Calculated properties

Compound	Symmetry	Case	Functional	Remark	Result
RhAgCuI6	R3	-	HISS+SOC	-	density of states within about 0.4 eV of the Fermi level 0.592 states/eV per atom
NbK3Se2Te2	Fmm2	neutral Te on the Se site, periodic cell with 32 atoms	hybrid DFT (HSE06)	-	computed widest gap near the Fermi level 1.903 eV; computed gap between filled and empty levels 1.903 eV
Sn3Ge2Si7	P3m1	P replacing Si (site 7 of 7), site fraction 1/21	DFT-PBEsol	-	computed gap between filled and empty levels 0.000 eV
SnZn3Y4	R-3m	(10-10) slab, film thickness 4.4 Å	HSEsol	doubtful: it includes the strain energy of another functional's geometry	surface energy 1.25 J/m2